GGA-PBEsol gives the [010]-oriented step edge on the aluminum-terminated (100) face of AlRu in Pm3̄m (1 ML high, unreconstructed) (remark: the same calculation in r2SCAN+rVV10 missed its lab check; not resolved from 1) a step energy ratio β/β_[011] (per unit length) of 1.03.